With r2SCAN+rVV10, we obtain for LuYO3 [P63/mmc] a volumetric mass density of 7.14 g/cm^3, an E_hull (compound itself excluded from the hull) of 78 meV per atom and a cohesive energy (E_coh) of 7.34 eV/atom. Calculations on In2Ca3Te4 [P-3m1] with r2SCAN meta-GGA yield a volumetric mass density of 4.87 g/cm^3, an E_hull (compound itself excluded from the hull) of 33 meV per atom and a cohesive energy (E_coh) of 3.59 eV/atom. Calculations on Pt63Bi [Fm-3m] with r2SCAN meta-GGA yield a volumetric mass density of 21.04 g/cm^3, an E_hull (compound itself excluded from the hull) of 16 meV per atom, a cohesive energy (E_coh) of 5.62 eV/atom and an electronic density of states at the Fermi level N(EF) of 1.66 per eV per atom. Calculations on SnCu2Cs2S4 [Fddd] with r2SCAN+rVV10 yield a volumetric mass density of 4.16 g/cm^3, an E_hull (compound itself excluded from the hull) of 9 meV per atom and a cohesive energy (E_coh) of 3.69 eV/atom. Calculations on pyrite-type ZnSe2 [Pa-3] with r2SCAN+rVV10 yield a volumetric mass density of 6.01 g/cm^3, an E_hull (compound itself excluded from the hull) of 107 meV per atom and a cohesive energy (E_coh) of 2.81 eV/atom. With r2SCAN+rVV10, we obtain for KGaTa3WTe4 [Immm] a volumetric mass density of 8.37 g/cm^3, a cohesive energy (E_coh) of 5.19 eV/atom and an electronic density of states at the Fermi level N(EF) of 0.232 per eV per atom. Calculations on BeMn2W [Fm-3m] with DFT (PBEsol) yield a volumetric mass density of 11.03 g/cm^3, an E_hull (compound itself excluded from the hull) of 164 meV per atom and an electronic density of states at the Fermi level N(EF) of 0.66 per eV per atom. With r2SCAN meta-GGA, we obtain for W2Ta2As [P4/nmm] a volumetric mass density of 15.82 g/cm^3, an E_hull (compound itself excluded from the hull) of 89 meV per atom and an electronic density of states at the Fermi level N(EF) of 0.30 per eV per atom. Calculations on ScMnCo2 [Fm-3m] with r2SCAN meta-GGA yield a volumetric mass density of 6.83 g/cm^3, an E_hull (compound itself excluded from the hull) of 75 meV per atom, a cohesive energy (E_coh) of 4.37 eV/atom and an electronic density of states at the Fermi level N(EF) of 0.59 per eV per atom. With r2SCAN meta-GGA, we obtain for Mn8Ir9Au5Al4 [Amm2] a volumetric mass density of 14.25 g/cm^3, an E_hull (compound itself excluded from the hull) of 45 meV per atom, a cohesive energy (E_coh) of 5.23 eV/atom and an electronic density of states at the Fermi level N(EF) of 0.32 per eV per atom. Calculations on ordered Sr0.5Ca0.5O2 [C2] with r2SCAN meta-GGA yield a volumetric mass density of 3.94 g/cm^3, an E_hull (compound itself excluded from the hull) of 12 meV per atom and a cohesive energy (E_coh) of 4.64 eV/atom. Calculations on Pd13Rh2Y5 [P4/mmm] with r2SCAN meta-GGA yield a volumetric mass density of 9.90 g/cm^3, an E_hull (compound itself excluded from the hull) of 38 meV per atom, a cohesive energy (E_coh) of 5.05 eV/atom and an electronic density of states at the Fermi level N(EF) of 0.50 per eV per atom.